Computed values

Q: What does r2SCAN + one-dimensional multiphonon theory with HSE06 coupling give for the Ge_Si-Mg_Si complex in 4H-SiC (hk configuration on Si sites, total magnetic moment 2 μ_B for q = 0 and 1 μ_B for q = -1) (remark: the pair isn't bound at some charges; such values missed their lab check badly, and real capture can be far faster)?
A: The direct nonradiative multiphonon hole capture cross section at T = 300 K, initial charge state -1 is 2.2e-14 cm².

Q: What does HSE06 + one-dimensional multiphonon theory give for the Li_Zn-N_O complex in InGaZnO4 (P2/m, No. 10) (cation-ordered structure, O site coordinated by 2 Ga + 2 Zn, average distance 2.03 Å, total magnetic moment 2 μB for q = +2 and 1 μB for q = +1, metastable configuration for q = +2) (remark: one charge is never the lowest (negative U); such values missed their lab check badly, and real capture can be far faster)?
A: The direct nonradiative multiphonon hole capture cross section at T = 300 K, initial charge state +1 is 4.3e-19 cm², the direct nonradiative multiphonon hole capture cross section at T = 150 K, initial charge state +1 is 2.3e-20 cm², the direct nonradiative multiphonon hole capture cross section at T = 450 K, initial charge state +1 is 1.7e-18 cm², the hole capture coefficient C_p at 300 K by direct multiphonon capture, initial charge state +1 is 3.5e-12 cm³/s and the local Arrhenius activation energy of the cross-section for capturing a hole at charge +1, near 300 K is 0.10 eV.

Q: What does r2SCAN + one-dimensional multiphonon theory with HSE06 coupling give for the Mg_Hf-V_O complex in baddeleyite-type HfO2 (at the O site with 3 Hf neighbors (average distance 2.08 Å), spin moment 1 μB in the +1 charge state and 0 μB in the 0 charge state) (remark: one charge is never the lowest (negative U); the host also self-traps holes; from an extrapolated curve; such values missed their lab check badly, and real capture can be far faster)?
A: The direct nonradiative multiphonon hole capture cross section at T = 300 K, initial charge state 0 is 8.9e-18 cm².

Q: What does HISS + one-dimensional multiphonon theory with HSE06 coupling give for Al on Si's site next to As on Si's site in alpha-quartz SiO2 (P3221) (net spin 1 μB at charge +1 and 0 μB at charge 0) (remark: the carrier changes its orbital on the way; from an extrapolated curve; such values missed their lab check badly, and real capture can be far faster)?
A: The direct nonradiative multiphonon hole capture cross section at T = 300 K, initial charge state 0 is 4.5e-15 cm².

Task: estimate the r2SCAN + one-dimensional multiphonon theory with HSE06 coupling result for the Ru_Ge defect in tetragonal GeO2 (spin magnetic moments of 3 and 2 μB in charge states +1 and 0, respectively) (remark: other routes probably dominate; such values missed their lab check badly, and real capture can be far faster).
Answer: electron-capture cross section of the +1 charge state at 300 K, direct multiphonon process 4.6e-22 cm² and direct nonradiative multiphonon hole capture cross section at T = 300 K, initial charge state 0 5.2e-23 cm²

Task: estimate the HSE06 + one-dimensional multiphonon theory result for the C_Si-Hf_Si complex in β-Si3N4 (spin magnetic moments of 0 and 1 μB in charge states 0 and -1, respectively) (remark: depends on where the coupling is taken; such values missed their lab check badly, and real capture can be far faster).
Answer: electron-capture cross section of the 0 charge state at 300 K, direct multiphonon process 2.4e-21 cm², electron-capture cross section of the 0 charge state at 150 K, direct multiphonon process 2e-21 cm², electron-capture cross section of the 0 charge state at 450 K, direct multiphonon process 4.4e-21 cm², C_n (300 K, direct multiphonon capture, defect charge q = 0 before capture) 3.3e-14 cm³/s and thermal activation energy of σ_n near 300 K, electron capture at q = 0 0.02 eV

Task: estimate the HSE06 + one-dimensional multiphonon theory result for the P_N-F_i complex in GaN (spin magnetic moments of 0 and 1 μB in charge states +1 and 0, respectively) (remark: one charge is never the lowest (negative U); one vibration describes it poorly; other routes probably dominate; such values missed their lab check badly, and real capture can be far faster).
Answer: electron-capture cross section of the +1 charge state at 300 K, direct multiphonon process 7.9e-17 cm², electron-capture cross section of the +1 charge state at 150 K, direct multiphonon process 1.4e-17 cm², electron-capture cross section of the +1 charge state at 450 K, direct multiphonon process 1.4e-16 cm², C_n (300 K, direct multiphonon capture, defect charge q = +1 before capture) 2.1e-09 cm³/s and thermal activation energy of σ_n near 300 K, electron capture at q = +1 0.05 eV

Q: What does HISS + one-dimensional multiphonon theory with HSE06 coupling give for the Hf_La defect in A-type La2O3 (M_tot = 1 μ_B at q = 0, M_tot = 0 μ_B at q = -1, metastable state at q = 0) (remark: one charge is never the lowest (negative U); such values missed their lab check badly, and real capture can be far faster)?
A: The electron-capture cross section of the 0 charge state at 300 K, direct multiphonon process is 9.3e-15 cm².

Q: What does DD-r2SCAN + one-dimensional multiphonon theory with HSE06 coupling give for the Pb_Zr defect in monoclinic ZrO2 (spin magnetic moments of 0 and 1 μB in charge states 0 and -1, respectively) (remark: one charge is never the lowest (negative U); from an extrapolated curve; such values missed their lab check badly, and real capture can be far faster)?
A: The electron-capture cross section of the 0 charge state at 300 K, direct multiphonon process is 2.5e-17 cm².

Task: estimate the HISS + one-dimensional multiphonon theory with HSE06 coupling result for the C_Si-H_i complex in zinc blende SiGe (alloy with ordered site occupancy, spin-only moment 1 μ_B at charge state 0, 0 μ_B at charge state -1, higher-energy metastable configuration at charge state -1) (remark: the same atoms are lower as another defect; from an extrapolated curve; other routes probably dominate; such values missed their lab check badly, and real capture can be far faster).
Answer: direct nonradiative multiphonon hole capture cross section at T = 300 K, initial charge state -1 2.3e-24 cm²

Q: What does DD-r2SCAN + one-dimensional multiphonon theory with HSE06 coupling give for the Zn_Ti defect in rutile (TiO2) (spin magnetic moments of 1 and 0 μB in charge states -1 and -2, respectively) (remark: one charge is never the lowest (negative U); depends on the cell's size; the host also self-traps holes; from an extrapolated curve; other routes probably dominate; such values missed their lab check badly, and real capture can be far faster)?
A: The direct nonradiative multiphonon hole capture cross section at T = 300 K, initial charge state -2 is 4.2e-16 cm².

Q: What does HSE06 + one-dimensional multiphonon theory give for the Li_Ga-V_O complex in β-Ga2O3 (C2/m, No. 12) (CN(O site) = 3 Ga at 1.91 Å on average, CN(Ga site) = 6 O at 2.00 Å on average, total moment 1 μ_B in the -1 charge state and 0 μ_B in the -2 charge state, using the metastable structure of the -2 charge state) (remark: one charge is never the lowest (negative U); such values missed their lab check badly, and real capture can be far faster)?
A: The electron-capture cross section of the -1 charge state at 300 K, direct multiphonon process is 1.4e-16 cm², the electron-capture cross section of the -1 charge state at 150 K, direct multiphonon process is 4.5e-18 cm², the electron-capture cross section of the -1 charge state at 450 K, direct multiphonon process is 6.8e-16 cm², the C_n (300 K, direct multiphonon capture, defect charge q = -1 before capture) is 3.3e-09 cm³/s and the thermal activation energy of σ_n near 300 K, electron capture at q = -1 is 0.11 eV.

Q: What does DD-r2SCAN + one-dimensional multiphonon theory with HSE06 coupling give for the C_O defect in ZnO (M_tot = 1 μ_B at q = +3, M_tot = 0 μ_B at q = +2, metastable state at q = +3) (remark: one charge is never the lowest (negative U); from an extrapolated curve; such values missed their lab check badly, and real capture can be far faster)?
A: The electron-capture cross section of the +3 charge state at 300 K, direct multiphonon process is 2.3e-14 cm².

Q: What does DD-r2SCAN + one-dimensional multiphonon theory with HSE06 coupling give for the Si_Al-H_i complex in α-Al2O3 (M_tot = 1 μ_B at q = +1, M_tot = 0 μ_B at q = 0, metastable state at q = +1) (remark: one charge is never the lowest (negative U); other routes probably dominate; such values missed their lab check badly, and real capture can be far faster)?
A: The electron-capture cross section of the +1 charge state at 300 K, direct multiphonon process is 2e-16 cm².

Q: What does HSE06 + one-dimensional multiphonon theory give for Al on As's site in zinc-blende AlAs (F-43m) (net spin 3 μB at charge +1 and 2 μB at charge 0) (remark: the carrier changes its orbital on the way; from an extrapolated curve; such values missed their lab check badly, and real capture can be far faster)?
A: The direct nonradiative multiphonon hole capture cross section at T = 300 K, initial charge state 0 is 1.4e-17 cm², the direct nonradiative multiphonon hole capture cross section at T = 150 K, initial charge state 0 is 1.7e-18 cm², the direct nonradiative multiphonon hole capture cross section at T = 450 K, initial charge state 0 is 6.1e-17 cm², the hole capture coefficient C_p at 300 K by direct multiphonon capture, initial charge state 0 is 1.7e-10 cm³/s and the local Arrhenius activation energy of the cross-section for capturing a hole at charge 0, near 300 K is 0.09 eV.

Q: What does HISS + one-dimensional multiphonon theory with HSE06 coupling give for vanadium replacing Sn in rutile SnO2 (P42/mnm, No. 136) (spin magnetic moments of 0 and 1 μB in charge states +1 and 0, respectively) (remark: other routes probably dominate; such values missed their lab check badly, and real capture can be far faster)?
A: The direct nonradiative multiphonon hole capture cross section at T = 300 K, initial charge state 0 is 1.4e-17 cm².

Q: What does HISS + one-dimensional multiphonon theory with HSE06 coupling give for the V_O defect in bixbyite Sc2O3 (spin magnetic moments of 0 and 1 μB in charge states 0 and -1, respectively) (remark: such values missed their lab check badly, and real capture can be far faster)?
A: The electron-capture cross section of the 0 charge state at 300 K, direct multiphonon process is 1.1e-14 cm².

Q: What does HSE06 + one-dimensional multiphonon theory give for the Ge_Mg defect in MgO (spin magnetic moments of 0 and 1 μB in charge states +2 and +1, respectively) (remark: one charge is never the lowest (negative U); from an extrapolated curve; near or past the s-wave limit, so it only shows fast capture; such values missed their lab check badly, and real capture can be far faster)?
A: The electron-capture cross section of the +2 charge state at 300 K, direct multiphonon process is 5.4e-12 cm², the electron-capture cross section of the +2 charge state at 150 K, direct multiphonon process is 1.1e-11 cm², the electron-capture cross section of the +2 charge state at 450 K, direct multiphonon process is 3.4e-12 cm², the C_n (300 K, direct multiphonon capture, defect charge q = +2 before capture) is 0.00011 cm³/s and the thermal activation energy of σ_n near 300 K, electron capture at q = +2 is -0.03 eV.

Task: estimate the HSE06 + one-dimensional multiphonon theory result for the V_O-H_i complex in HfZrO4 (Pc, No. 7) (O site, CN = 1 Hf + 2 Zr, ⟨d⟩ = 2.11 Å, M = 0 μB (q = +1) and 1 μB (q = 0)) (remark: one charge is never the lowest (negative U); from an extrapolated curve; near or past the s-wave limit, so it only shows fast capture; such values missed their lab check badly, and real capture can be far faster).
Answer: electron-capture cross section of the +1 charge state at 300 K, direct multiphonon process 1.8e-13 cm², electron-capture cross section of the +1 charge state at 150 K, direct multiphonon process 3.9e-13 cm², electron-capture cross section of the +1 charge state at 450 K, direct multiphonon process 1.1e-13 cm², C_n (300 K, direct multiphonon capture, defect charge q = +1 before capture) 1.5e-06 cm³/s and thermal activation energy of σ_n near 300 K, electron capture at q = +1 -0.03 eV

Task: estimate the DD-r2SCAN + one-dimensional multiphonon theory with HSE06 coupling result for the O_Si defect in Si (spin magnetic moments of 1 and 0 μB in charge states +1 and 0, respectively) (remark: it has rearranged away from the named sites; a lower electronic state was found; such values missed their lab check badly, and real capture can be far faster).
Answer: direct nonradiative multiphonon hole capture cross section at T = 300 K, initial charge state 0 2.4e-16 cm²

Task: estimate the r2SCAN + one-dimensional multiphonon theory with HSE06 coupling result for the B_C-V_C complex in C (Fd-3m, No. 227) (spin magnetic moments of 0 and 1 μB in charge states +1 and 0, respectively) (remark: other routes probably dominate; such values missed their lab check badly, and real capture can be far faster).
Answer: direct nonradiative multiphonon hole capture cross section at T = 300 K, initial charge state 0 7.8e-17 cm²

Q: What does HSE06 + one-dimensional multiphonon theory give for the Ag_Zn defect in zinc blende ZnS (F-43m, No. 216) (spin magnetic moments of 2 and 1 μB in charge states +1 and 0, respectively) (remark: from an extrapolated curve; such values missed their lab check badly, and real capture can be far faster)?
A: The direct nonradiative multiphonon hole capture cross section at T = 300 K, initial charge state 0 is 6.5e-15 cm², the direct nonradiative multiphonon hole capture cross section at T = 150 K, initial charge state 0 is 6.2e-15 cm², the direct nonradiative multiphonon hole capture cross section at T = 450 K, initial charge state 0 is 6.1e-15 cm², the hole capture coefficient C_p at 300 K by direct multiphonon capture, initial charge state 0 is 7.4e-08 cm³/s and the local Arrhenius activation energy of the cross-section for capturing a hole at charge 0, near 300 K is 0.00 eV.

Q: What does HISS + one-dimensional multiphonon theory with HSE06 coupling give for In on Ge's site next to In on Ge's site in diamond-cubic Ge (Fd-3m) (net spin 0 μB at charge 0 and 1 μB at charge -1) (remark: the pair isn't bound at some charges; from an extrapolated curve; other routes probably dominate; such values missed their lab check badly, and real capture can be far faster)?
A: The electron-capture cross section of the 0 charge state at 300 K, direct multiphonon process is 1.3e-18 cm².

Q: What does HSE06 + one-dimensional multiphonon theory give for the N_O defect in bixbyite In2O3 (spin magnetic moments of 1 and 0 μB in charge states 0 and -1, respectively) (remark: the host also self-traps holes; other routes probably dominate; such values missed their lab check badly, and real capture can be far faster)?
A: The direct nonradiative multiphonon hole capture cross section at T = 300 K, initial charge state -1 is 1.2e-17 cm², the direct nonradiative multiphonon hole capture cross section at T = 150 K, initial charge state -1 is 6.3e-18 cm², the direct nonradiative multiphonon hole capture cross section at T = 450 K, initial charge state -1 is 3e-17 cm², the hole capture coefficient C_p at 300 K by direct multiphonon capture, initial charge state -1 is 6e-11 cm³/s and the local Arrhenius activation energy of the cross-section for capturing a hole at charge -1, near 300 K is 0.05 eV.